Simulation summary

r²SCAN run on YHfPd2 (P4/mmm, tetragonal) finished: hyperbolic bandwidth = 0.00 eV, absorptive part ε2 of the interband dielectric function averaged from 800 to 2500 nm = 23
r2SCAN+rVV10 run on La4SiBiTe2 (P2/m, monoclinic) finished: hyperbolic bandwidth = 0.00 eV, absorptive part ε2 of the interband dielectric function averaged from 800 to 2500 nm = 3.4